r2SCAN meta-GGA predicts that Zr5Ge3N [No. 193] has a colour CIELAB (L*) of 74, a colour CIELAB (a*) of 2, a colour CIELAB (b*) of 0.00 and a colour CIELAB (C*) of 2.
r2SCAN meta-GGA predicts that Ca2AgGa7 [No. 99] has a colour CIELAB (L*) of 82, a colour CIELAB (a*) of 2, a colour CIELAB (b*) of -2 and a colour CIELAB (C*) of 3.
r2SCAN meta-GGA predicts that Ta3InB2 [No. 194] has a colour CIELAB (L*) of 75, a colour CIELAB (a*) of 3, a colour CIELAB (b*) of 3 and a colour CIELAB (C*) of 4.
r2SCAN meta-GGA predicts that NiAuSe2 [No. 194] has a colour CIELAB (L*) of 70, a colour CIELAB (a*) of -8, a colour CIELAB (b*) of 9 and a colour CIELAB (C*) of 12.
r2SCAN meta-GGA predicts that HfRu3Al2 [P4/mmm] has a colour CIELAB (L*) of 69, a colour CIELAB (a*) of 1, a colour CIELAB (b*) of -4 and a colour CIELAB (C*) of 4.
r2SCAN meta-GGA predicts that Y2RhAl3 [No. 166] has a colour CIELAB (L*) of 78, a colour CIELAB (a*) of 6, a colour CIELAB (b*) of 6 and a colour CIELAB (C*) of 9.
r2SCAN meta-GGA gives NdZnSn [No. 194] a colour CIELAB (L*) of 75, a colour CIELAB (a*) of 4, a colour CIELAB (b*) of -1 and a colour CIELAB (C*) of 4.
r2SCAN meta-GGA gives Y6Ru5Pt [No. 71] a colour CIELAB (L*) of 72, a colour CIELAB (a*) of 5, a colour CIELAB (b*) of 9 and a colour CIELAB (C*) of 10.
r2SCAN meta-GGA predicts that ScPtAl2 [Cmcm] has a colour CIELAB (L*) of 78, a colour CIELAB (a*) of 1, a colour CIELAB (b*) of 5 and a colour CIELAB (C*) of 5.
r2SCAN meta-GGA predicts that YMgZn17 [No. 160] has a colour CIELAB (L*) of 87, a colour CIELAB (a*) of -1, a colour CIELAB (b*) of -3 and a colour CIELAB (C*) of 3.
r2SCAN+rVV10 predicts that Ba3SbO [Pm-3m] has a colour CIELAB (L*) of 53, a colour CIELAB (a*) of -9, a colour CIELAB (b*) of -17 and a colour CIELAB (C*) of 19.
r2SCAN meta-GGA predicts that SrMg6Ag6 [No. 71] has a colour CIELAB (L*) of 94, a colour CIELAB (a*) of -2, a colour CIELAB (b*) of 8 and a colour CIELAB (C*) of 8.
r2SCAN meta-GGA predicts that BaAu2Al [P63/mmc] has a colour CIELAB (L*) of 82, a colour CIELAB (a*) of -7, a colour CIELAB (b*) of 17 and a colour CIELAB (C*) of 18.
r2SCAN meta-GGA predicts that SrPd4Ag2 [No. 139] has a colour CIELAB (L*) of 74, a colour CIELAB (a*) of 3, a colour CIELAB (b*) of 4 and a colour CIELAB (C*) of 5.
r2SCAN meta-GGA predicts that Ni2PdGa2 [No. 127] has a colour CIELAB (L*) of 73, a colour CIELAB (a*) of 3, a colour CIELAB (b*) of 2 and a colour CIELAB (C*) of 3.
r2SCAN meta-GGA predicts that Tb2Ni2Al [No. 71] has a colour CIELAB (L*) of 79, a colour CIELAB (a*) of -1, a colour CIELAB (b*) of 2 and a colour CIELAB (C*) of 2.
r2SCAN meta-GGA predicts that NiPd4Cu5 [No. 123] has a colour CIELAB (L*) of 83, a colour CIELAB (a*) of 1, a colour CIELAB (b*) of 4 and a colour CIELAB (C*) of 4.
r2SCAN meta-GGA predicts that AuZn [No. 141] has a colour CIELAB (L*) of 88, a colour CIELAB (a*) of 0.00, a colour CIELAB (b*) of 6 and a colour CIELAB (C*) of 6.
r2SCAN meta-GGA gives TbRhGe [No. 62] a colour CIELAB (L*) of 73, a colour CIELAB (a*) of -1, a colour CIELAB (b*) of 2 and a colour CIELAB (C*) of 3.
r2SCAN meta-GGA gives TiPdPtZn [I-4m2] a colour CIELAB (L*) of 78, a colour CIELAB (a*) of -3, a colour CIELAB (b*) of 5 and a colour CIELAB (C*) of 6.
r2SCAN meta-GGA predicts that Zr4CO [Pnc2] has a colour CIELAB (L*) of 73, a colour CIELAB (a*) of 0.00, a colour CIELAB (b*) of 2 and a colour CIELAB (C*) of 2.
r2SCAN meta-GGA gives YMg5Ni2 [No. 71] a colour CIELAB (L*) of 85, a colour CIELAB (a*) of 0.00, a colour CIELAB (b*) of -3 and a colour CIELAB (C*) of 3.
r2SCAN meta-GGA gives La2Pt4AlSn3 [No. 115] a colour CIELAB (L*) of 74, a colour CIELAB (a*) of -6, a colour CIELAB (b*) of 8 and a colour CIELAB (C*) of 10.
r2SCAN meta-GGA gives YbAuAl [No. 62] a colour CIELAB (L*) of 79, a colour CIELAB (a*) of 4, a colour CIELAB (b*) of 0.00 and a colour CIELAB (C*) of 4.
r2SCAN meta-GGA gives Pd6In5Ga [No. 65] a colour CIELAB (L*) of 75, a colour CIELAB (a*) of 1, a colour CIELAB (b*) of 4 and a colour CIELAB (C*) of 4.
r2SCAN meta-GGA gives YRhIr2B2 [No. 65] a colour CIELAB (L*) of 79, a colour CIELAB (a*) of 1, a colour CIELAB (b*) of 7 and a colour CIELAB (C*) of 7.
r2SCAN meta-GGA gives LaAu3Al2 [Cmmm] a colour CIELAB (L*) of 80, a colour CIELAB (a*) of -7, a colour CIELAB (b*) of 8 and a colour CIELAB (C*) of 11.
r2SCAN meta-GGA gives HoRu2Ge2 [No. 139] a colour CIELAB (L*) of 72, a colour CIELAB (a*) of 1, a colour CIELAB (b*) of 3 and a colour CIELAB (C*) of 4.
r2SCAN meta-GGA predicts that Ni2Te3 [No. 167] has a colour CIELAB (L*) of 83, a colour CIELAB (a*) of 2, a colour CIELAB (b*) of 6 and a colour CIELAB (C*) of 6.
r2SCAN meta-GGA predicts that ZrRh2Al5 [No. 139] has a colour CIELAB (L*) of 76, a colour CIELAB (a*) of 2, a colour CIELAB (b*) of -1 and a colour CIELAB (C*) of 2.
r2SCAN meta-GGA predicts that BaAlGe [P-6m2] has a colour CIELAB (L*) of 70, a colour CIELAB (a*) of -2, a colour CIELAB (b*) of 8 and a colour CIELAB (C*) of 9.
r2SCAN meta-GGA gives Mg4Au5Bi [P4/mmm] a colour CIELAB (L*) of 91, a colour CIELAB (a*) of 0.00, a colour CIELAB (b*) of 1 and a colour CIELAB (C*) of 1.